DFT results

## dolomite-type SrSn(BO₃)₂
DD-r2SCANH with spin-orbit coupling results
lowest direct band-to-band transition energy minus band gap in DD-r2SCANH: 0.53 eV

## LaBi₂O₄Cl (P4/mmm, #123)
HSE06 hybrid DFT results
cell volume per atom: 17.9 A^3/atom

## K2Cd3SnP4 (Cm), (51-1) surface
r2SCAN meta-GGA results
surface formation energy: 0.46 J/m2

## ZnIn₂SnP₄ (I4̄, #82)
r2SCAN meta-GGA results
r2SCAN electronic dielectric constant: 10.15

## Hf₃ZrO₈ (P2, #3)
r2SCAN meta-GGA results
shear elastic modulus: 78 GPa
Young's modulus E: 205 GPa

## half-Heusler ThPtSn
r2SCAN's bands fitted to HSE06's (with spin-orbit coupling) results
E_g of the adopted band structure in HSE06 with spin-orbit interaction: 0.95 eV

## Zn₂TeS (Cm, #8)
r2SCAN meta-GGA results
cell volume per atom: 23.8 A^3/atom

## CuAu-ordered copper indium sulfide (P4̄m2, #115)
derived from AMSET without the carriers' screening of phonons (r2SCAN's bands fitted to HSE06's, with spin-orbit coupling), and from the phonons' Boltzmann equation (r2SCAN) results
figure of merit zT at 600 K and optimal electron doping, with κ_l scaled from its 300 K value: 0.097

## Cr₃Rh₇ (C2/m, #12), (301̄)-oriented surface
r2SCAN meta-GGA results
WF: 4.71 eV

## ReP₃ (Pnma, #62)
r2SCAN meta-GGA results
ΔE_f: -0.41 eV atom⁻¹

## Mg3ZnS4 (Pmn21)
HSE06 hybrid DFT results
calculated electronic band gap: 4.21 eV

## Cs3Sn2I7 (I4/mmm)
r2SCAN+rVV10 results
magnetic moment: 0.00 μ_B/atom

## Li₄CuGa₃ (P4̄m2, #115)
linear response in r2SCAN results
EPC constant λ: 0.34

## Pr3ScO6 (R-3)
HSE06 hybrid DFT results
ΔE_f: -3.48 eV atom⁻¹

## Ti₄GeSi₃ (P2₁/m, #11)
r2SCAN, quasi-harmonic to first order results
r²SCAN orientation-averaged coefficient of linear thermal expansion at 300 K: 8.5 ×10⁻⁶ K⁻¹
r²SCAN mean coefficient of linear thermal expansion (CLTE) between 300 and 1000 K: 9.61 ×10⁻⁶ K⁻¹
mode-averaged Grüneisen parameter at 300 K calculated with the r²SCAN functional: 1.57
(∂P/∂T)_V at 300 K (r2SCAN): 3.73 MPa/K

## K3Se5 (P1)
HSE06 hybrid DFT results
calculated electronic band gap: 1.63 eV

## Ga₄SnSb₂Se (I4̄, #82)
a fit to the RPA's screening (on r2SCAN's bands) results
inverse screening radius: 1.14 Å⁻¹

## pyrite-type magnesium ditelluride, (210)-oriented surface
r2SCAN+rVV10 results
surface formation energy: 0.54 J/m2

## MgCd₂S₃ (Cmc2₁, #36)
Boltzmann equation in r2SCAN+rVV10 results
κ_L,max/κ_L,min at 300 K (r2SCAN, BTE): 1.28
minimum over directions of the lattice thermal conductivity κ_l at 300 K from r2SCAN Boltzmann transport: 5.42 W/m-K
mean fractional phonon linewidth ⟨Γ/ω⟩ at T = 300 K from vdW-corrected r²SCAN: 1.3 %
mean κ_lat at T = 300 K obtained by solving the phonon Boltzmann equation with r2SCAN force constants: 6.13 W/m-K

## Tl₂GeS₃ (P1̄, #2)
r2SCAN+rVV10 results
cell volume per atom: 26.4 A^3/atom

## MnCoB (Fmmm)
r2SCAN meta-GGA results
cell volume per atom: 9.1 A^3/atom

## C14 TiCr2 (P63/mmc)
r2SCAN meta-GGA results
shear elastic modulus: 74 GPa
Young's modulus E: 200 GPa

## Bi4Se3S3 (Pmc21)
strained cells' stresses (r2SCAN+rVV10) results
longitudinal elastic constant c_l (input to AMSET): 58 GPa

## HfTaAs (Pnma, #62)
r2SCAN meta-GGA results
spin polarization of the current (negative for minority spin): 0.00 %
minimum plasma frequency over all directions: 2.94 eV
maximum directional plasma frequency ω_p,max: 3.51 eV
ρλ product: 19.8 10⁻¹⁶ Ω m²
(ρλ)_min (best transport axis): 17.5 10⁻¹⁶ Ω m²
ρ_0λ along the worst transport axis: 24.4 10⁻¹⁶ Ω m²